## Al2 Ga1 In1 N1 Sb3 (Amm2, no. 38)
vdW-DF2 results
lowest optical phonon at the zone centre (negative if imaginary): -165.8 cm⁻¹

## Al4 Ru5 Ta1 (P4/mmm, no. 123)
GGA-PBEsol results
lowest optical phonon at the zone centre (negative if imaginary): 68.70 cm⁻¹

## Au1 C1 Nb2 (R-3m, no. 166), +1% isotropic strain within the (10-10) plane
HSE results
lowest optical phonon at the zone centre (negative if imaginary): 71.61 cm⁻¹

## ZnSiN2 (I-42d)
PET-OMAD-S (machine-learned potential) results
lowest optical phonon at the zone centre (negative if imaginary): 167.6 cm⁻¹
mean lattice thermal conductivity at 300 K: 45.20 W/(m K)
lattice thermal conductivity across the c axis at 300 K: 45.72 W/(m K)
lattice thermal conductivity along the c axis at 300 K: 44.17 W/(m K)
mean lattice thermal conductivity at 300 K with a single isotope of each element: 47.51 W/(m K)